PBEsol gives Ca4N2ClI (R-3m) an average electron effective mass of 0.55 m0.
HSE06 gives BaLaZn2Si2 (P-3m1) a density of states within about 0.2 eV of the Fermi energy of 0.461 states/eV per atom, a Voigt–Reuss–Hill shear modulus of 45.75 GPa, a Young's modulus (Voigt–Reuss–Hill average) of 109.6 GPa, a single-crystal elastic constant C11 of 140.4 GPa, a single-crystal elastic constant C12 of 26.21 GPa and a single-crystal elastic constant C13 of 29.25 GPa.
PET-OMat-S (machine-learned potential) gives OsGaIn (I4mm) a bulk modulus K of 128 GPa.
PBEsol predicts that Cr3Si-type Mo3Sn has a density of states within about 0.2 eV of the Fermi energy of 0.597 states/eV per atom, a Voigt–Reuss–Hill shear modulus of 111.0 GPa, a Young's modulus (Voigt–Reuss–Hill average) of 287.8 GPa, a single-crystal elastic constant C11 of 426.9 GPa, a single-crystal elastic constant C12 of 139.4 GPa and a single-crystal elastic constant C44 of 93.30 GPa.
HISS gives Ba2CdGa2O6 (C2/m) (remark: doubtful) a reciprocal of the direction-averaged inverse hole effective mass of 1.196 m0.
PBEsol gives Ga7P5Sb2 (R3m) (remark: without LO-TO splitting) a highest phonon wavenumber at q = 0 (without LO–TO splitting) of 361 cm⁻¹.
mBEEF predicts that HgAl4Sb4S (R3m) has a calculated electronic band gap of 0.81 eV.
HSE06 predicts that hcp Al (P63/mmc) (+0.8% uniaxial strain along [0001]) has a calculated electronic band gap of 0.00 eV. Experimentally, unstrained Al (Fm-3m) has a band gap of 0 eV (a metal, no gap).
HSE06 gives HfZrNbTe6 (P3m1) (+0.8% biaxial strain in the (0001) plane) a calculated electronic band gap of 0.00 eV.
r2SCAN gives Zr2WV3 (R-3m) (fixed Zr2WMo3 cell) a ρ × λ parallel to the c axis of 6.811 10⁻¹⁶ Ω m².
PBEsol predicts that Ta3Pb (P4/mmm) has a ΔHf of 0.19 eV per atom.
r2SCAN predicts that Ag3AuS2 (R-3m) has a calculated smallest direct gap of 1.957 eV.
SG4 predicts that Zn5SSe3Te (Imm2) has an average electron effective mass of 0.10 m0.
HSE06 predicts that K2Li3I5 (C2/m) (shear strain of +5.4% between the [001] and [010] directions) has a calculated electronic band gap of 4.89 eV.
PBEsol predicts that Au3Si (I4/mcm) (fixed Ir3Si cell) has a ⟨dNN⟩ of 2.485 Å and an avg. 1NN shell distance (Au site) of 2.722 Å.
r²SCANh predicts that AlBN2 (Pmc2_1) has a calculated electronic band gap of 5.51 eV.